Calculated properties

[CHGNet 0.3.0 (machine-learned potential)] TiPt8(001) slab (I4/mmm), 7.9 Å film: γ_surf = 1.3 J m⁻²
[DFT (PBE)] GeSiO4 (Cmmm), neutral Ge vacancy, under +1.6% of biaxial strain in the (001) plane ({001} on the underlying tetragonal axes), 24-atom cell: average nearest-neighbor outward relaxation at the defect site = 0.091 Å, largest atomic shift in the host crystal = 0.142 Å
[BLYP] MnZn (Pm-3m): average DOS within approximately ±0.2 eV of the Fermi level = 0.559 states/eV per atom, ⟨vF⟩ = 2.954 10⁵ m/s, spin polarization near EF = -63.63 %, maximum local spin moment = 2.745 Bohr magnetons [measured: Mn0.50Zn0.50 (alloy, β1, CsCl type, Pm-3m): ordered moment = 3.4 μB (for Mn, canted, total Mn moment, neutron diffraction)]
[DFT (r2SCAN)] CoAl(10-10) slab (R-3m), 5.4 Å film: magnetic moment per atom = 0.6 Bohr magnetons per atom
[WC] Li4Sc2TaNbS8 (C2/m) (remark: doubtful: it includes the strain energy of another functional's geometry): E_mix (ref. Li2ScTaS4 and Li2ScNbS4, both P2/m) = -1.464 meV per atom
[DFT (PBE)] Nb2CN (R-3m): average DOS within approximately ±0.2 eV of the Fermi level = 0.311 states/eV per atom, ⟨vF⟩ = 7.229 10⁵ m/s
[SevenNet-0 (machine-learned potential)] Y4ClF3, sheet: enthalpy of formation = -2.3 eV per atom
[MACE-MPA-0 (machine-learned potential)] InAlO3 (R3c): second-order elastic constant C44 = 84.41 GPa